NaLiGa8 in C2/m by PET-OMat-S (machine-learned potential) (remark: without LO-TO splitting) => highest Γ-point phonon frequency 237 cm-1
TaW3 in Cmmm by DFT-PBEsol (remark: without LO-TO splitting) => highest Γ-point phonon frequency 214 cm-1